Computed values

optB88-vdW//rev-vdW-DF2 gives the dissociation of adsorbed HCN into adsorbed CN and H on the Hf/N-terminated HfN(100) surface (remark: not checked against measurements; the program warned about an electronic state) a reaction energy (each species adsorbed separately) of -0.48 eV.
optB88-vdW//r²SCAN+rVV10 gives the reaction Mo(NMe2)4 → Mo(NMe2)3* + NMe2* (Mo(NMe2)4 = tetrakis(dimethylamido)molybdenum) at a full inhibitor layer of bis(dimethylamino)dimethylsilane (bound by SiMe2(NMe2)2 → SiC6H17N2* + ½ H2; 2.0 per nm²) on pristine Mo(110) (1.54 nm² periodic slab model) (remark: not checked against measurements; a product has no bond to the surface, and might desorb; the inhibitors move aside, over an unknown barrier) a reaction energy (from the separated reactants to the adsorbed products) of 0.41 eV.